DFT results

When the gas-phase reaction Al(CH3)3 + B(OH)(OSiH3)2 → Al(OB(OSiH3)2)(CH3)2 + CH4 (second reactant: a molecular model of boron's hydroxyl; surface modeled: silica) is calculated with CCSD(T)//ωB97X-D3(BJ) (remark: not checked against measurements; the new group bends back onto the metal, which a surface may not allow), the reaction enthalpy at 298 K is -160.4 kJ/mol.
When Ti on Hf's site next to a vacancy of O in monoclinic HfO2 (P21/c) (charge -1, spin 1/2, on the O site with 3 Hf at a mean 2.08 Å, about C1 symmetry, nucleus: Hf with 6 O at 2.03 to 2.28 Å, 3.79 Å from the atom with the most spin) is calculated with HSE06 (remark: hardly checked against measurements for such a metal; the isotropic part lacks core polarization), the principal ¹⁷⁷Hf hyperfine value (smallest in size) is -72.3 MHz, the principal ¹⁷⁷Hf hyperfine value (middle in size) is -75.0 MHz and the principal ¹⁷⁷Hf hyperfine value (largest in size) is -83.6 MHz.
When an adlayer of CO on the Si termination of C54-structured TiSi₂(111) (1.36 nm² cell) is calculated with rev-vdW-DF2 (remark: not checked against measurements; the surface itself rearranges), the mean adsorption energy per adsorbate (negative if bound) (8.8 per nm²) is -0.83 eV, the mean adsorption energy per adsorbate (negative if bound) (11.0 per nm²) is -0.73 eV and the mean adsorption energy per adsorbate (negative if bound) (13.2 per nm²) is -0.64 eV.
We ran harmonic transition-state theory on optB88-vdW//rev-vdW-DF2 on the reaction Rh(CH3C(O)CC(CH3)O)(acac)* → Rh(acac)* + CH3C(O)CC(CH3)O* on Al/Rh-terminated RhAl(110) (acac: acetylacetonate) (remark: the same calculation in rev-vdW-DF2 missed its lab check on barriers; the barrier may be too low, as DFT didn't follow the whole path) and found that its log10 of the forward rate constant in s⁻¹ (200 °C) is 7.7, its log10 of the forward rate constant in s⁻¹ (300 °C) is 8.7, its log10 of the forward rate constant in s⁻¹ (400 °C) is 9.5 and its log10 of the backward rate constant in s⁻¹ (300 °C, per site at unit coverages) is 5.5.
We ran r2SCAN+rVV10 on zinc blende Al0.75Sc0.25N with Ca on 18.8% of the cation sites and compensating vacancies on 6.25% of the N sites (stress-free, one quasi-random Al27Sc12Ca9N45 cell) (remark: not checked against measurements) and found that its lattice constant a is 4.630 Å.
We ran r2SCAN + T-matrix and Boltzmann transport on Ni on Ga's site in wurtzite GaN (P63mc) (neutral, 3 unpaired electrons, 1e20 defects/cm³, averaged over directions) (remark: this method missed its lab check; leaves out scattering by the defect's spin or reorientation) and found that its lattice thermal conductivity at 300 K (with only the defect's mass change) is 228 W/(m K) and its lattice thermal conductivity at 300 K (with only the defect's force-constant change) is 210 W/(m K).
We ran r2SCAN on F on O's site in amorphous In-Zn oxide (In:Zn = 1:1) (at an O site originally bonded to In at 2.10 Å, In at 2.14 Å, In at 2.17 Å, In at 2.18 Å, Fermi level at the conduction band minimum, against ½F2 and ½O2) (remark: a learned potential made the glass; not checked against measurements; one site in one model) and found that its formation energy (charge +1) is -1.31 eV.
When CCHCH(O)CHCHC on the (101̄5) surface of ruthenium is calculated with optB88-vdW//rev-vdW-DF2 (remark: the same calculation in rev-vdW-DF2 missed its lab check), the formation energy (against CH4(g), H2O(g) and H2(g)) is 5.60 eV.
We ran HSE06 on tetragonal P42/nmc ZrO₂ with Mg and Nb substituting 3.12% and 6.25% of the cations, respectively (stress-free, one quasi-random Zr29Nb2MgO64 cell) (remark: the same calculation in r2SCAN+rVV10 missed its lab check) and found that its mean static permittivity (at fixed strain) is 56.8, its lowest principal static permittivity (at fixed strain) is 18.8, its middle principal static permittivity (at fixed strain) is 73.0 and its highest principal static permittivity (at fixed strain) is 78.7.
We ran transition-state theory on optB88-vdW//r2SCAN+rVV10 on the reaction [C4H10O3P]H* + Hf(NMe2)4 → [C4H10O3P]Hf(NMe2)3* + HNMe2 (Hf(NMe2)4 = tetrakis(dimethylamido)hafnium) at a full inhibitor layer of butylphosphonic acid (bound by BuPO3H2 + OH* → PC4H10O3* + H2O; 3.4 per nm²), less one molecule per cell, on amorphous TiO2 with 4.1 OH per nm² (1.46 nm² cell, gas at 10 Pa) (remark: not checked against measurements; an upper limit; one patch of a glass that a learned potential made; the reference layer relaxed to a lower form; with estimated vibrations) and found that its log10 of the net rate per site in s⁻¹, ignoring competing reactions (150 °C) is 4.1, its log10 of the net rate per site in s⁻¹, ignoring competing reactions (250 °C) is 4.1 and its log10 of the net rate per site in s⁻¹, ignoring competing reactions (350 °C) is 4.0.
When a stack of amorphous Al2O3 between Mo(110) electrodes with 6.2 more O per nm² is calculated with r2SCAN (remark: one small model of the interface), the number of Bader electrons gained by the electrode per interface area is -7.59 per nm².
When bis(ethylcyclopentadienyl)ruthenium adsorbed on a full inhibitor layer of acetylacetone (enol) (bound by Hacac + OH* → C5H7O2* + H2O; 3.0 per nm²), less one molecule per cell, on hydroxylated monoclinic ZrO2(-111), with 4.5 bridging OH per nm² (1.33 nm² cell, gas at 10 Pa) is calculated with transition-state theory on r2SCAN+rVV10 (remark: not checked against measurements; the reference layer relaxed to a lower form; with estimated vibrations), the log10 of the equilibrium fractional coverage by the intact molecule, ignoring reactions (250 °C) is -6.4.
When a Zn atom (bonded to 5 O; 2.55 Å from the defect) at interstitial H (charge +1; as a hydroxyl; nearest metals Ga at 2.4 Å, Zn at 2.5 Å, Ga at 3.1 Å, In at 3.2 Å and Zn at 3.7 Å) in amorphous phase of In-Ga-Zn-O with 3:2:1 cation stoichiometry is calculated with HSE06 on r2SCAN geometries (remark: such values missed their lab check; a learned potential made the glass), the quadrupole coupling C_Q of ⁶⁷Zn is 19.2 MHz.
When Mn(Si) in CoSi (P2₁3) is calculated with RPBE (remark: not checked against measurements), the formation energy relative to that of Mn's most stable site (extreme Co-rich limit, where a native defect costs no energy) is 0.00 eV, the formation energy relative to that of Mn's most stable site (extreme Si-rich limit, where a native defect costs no energy) is 2.36 eV and the formation energy relative to that of Mn's most stable site (chemical potentials midway between their two extremes) is 0.64 eV.
We ran ωB97M-V//ωB97X-D3(BJ) on the gas-phase dissociation InH2(NMe3)⁻ → InH2⁻ + NMe3 (remark: not checked against measurements) and found that its dissociation energy at 0 K is 0.30 eV.
When an F atom (bonded to C) of intact adsorbed CH2F2 on amorphous Al2O3 with 7.2 OH per nm² (coverage 0.90 per nm²) is calculated with HSE06 ΔSCF on r2SCAN+rVV10 geometries (remark: its lab check passed, but had no case like this; one small patch, and a learned potential made the glass; the surface is metastable, as it has a lower form), the core-level F 1s binding energy (from the vacuum level of the adsorbate-free surface, calibrated to one measured line) is 693.62 eV.
When the gas-phase ion-pair formation e⁻ + TaMeCl4 → TaCl4⁺ + CH3⁻ + e⁻ is calculated with ωB97M-V//ωB97X-D3(BJ) (remark: not checked against measurements), the thermochemical threshold energy at 0 K is 9.49 eV.
When the cell's unreacted O-H bonds (1, held in place) around the step O-H* + SiMe3Cl → O-SiMe3* + HCl on amorphous SiO₂ surface carrying 4.1 × 10¹⁴ OH/cm² (1.5 nm² cell) is calculated with PBEsol Born charges (remark: not checked against measurements; one small patch, and a learned potential made the glass; rough, from few k-points), the summed infrared intensity of their stretches (before the step, field normal to the surface) is 23 km/mol.
When an antiparallel bilayer of CdI2-type ZnCl2 on H-MoTe2 in AbA CbA stacking (sites lettered from the bottom, anions in capitals, strained to a common lattice) is calculated with HSE06 on r2SCAN+rVV10 geometries (remark: not checked against measurements), the computed band gap is 1.53 eV.
When gaseous Pt(CO)2(CNMe) (name: dicarbonyl(methyl isocyanide)platinum) is calculated with binary-encounter-Bethe (BEB) theory on Hartree-Fock orbitals with an ωB97M-V threshold (remark: not checked against measurements; Hartree-Fock's electronic state may differ from DFT's), the total electron-impact ionization cross section at 70 eV is 17.4 Å², the total electron-impact ionization cross section at 100 eV is 17.4 Å², the total electron-impact ionization cross section at 200 eV is 14.5 Å², the total electron-impact ionization cross section at 500 eV is 8.81 Å² and the total electron-impact ionization cross section at 1000 eV is 5.43 Å².
We ran transition-state theory on PBEsol with r2SCAN+rVV10's prefactor on a single cobalt adatom at a close-packed step of Cu(100) (remark: the same calculation in r2SCAN+rVV10 missed its lab check on barriers; the prefactor is assumed, and may be tenfold off) and found that its rate per path of descending the step by exchange (25 °C) is 13000 s⁻¹, its rate per path of descending the step by exchange (100 °C) is 660000 s⁻¹, its rate per path of descending the step by exchange (250 °C) is 5.7e+07 s⁻¹ and its rate per path of descending the step by exchange (400 °C) is 6.7e+08 s⁻¹.
When the EI fragmentation CuCl(PF₃) + e⁻ → [PF₃]⁺ + CuCl + 2e⁻ (gas phase) is calculated with ωB97M-V//ωB97X-D3(BJ) (remark: not checked against measurements), the thermochemical threshold energy at 0 K is 12.85 eV.
When SiBr₃Cl* → SiBr₂Cl* + Br* on Si-terminated TiSi(210) (b < c < a) is calculated with r2SCAN+rVV10//rev-vdW-DF2 (remark: not checked against measurements), the reaction energy (each species adsorbed separately) is -1.85 eV.
We ran r2SCAN+rVV10 on one He atom in HfSiO₄ in non-crystalline form (at one cell's bottleneck, in a ring of 4 Hf, 2 Si and 6 O atoms, centred 2 Å from the nearest atom of the undisturbed glass, closest contact He to O 2.29 Å) (remark: a learned potential made the glass) and found that its length of the hop over the barrier is 2.8 Å, its largest net move of an atom of the glass in the hop over the barrier is 0.1 Å, its barrier of that single hop from its shallower side (at coarser settings) is 0.09 eV and its barrier of that single hop from its deeper side (at coarser settings) is 0.23 eV.